DFT results

Within GGA-PBE, Sm-type elemental lithium is found to have an electronic density of states near the Fermi level (within about 0.4 eV) of 0.473 states/eV per atom.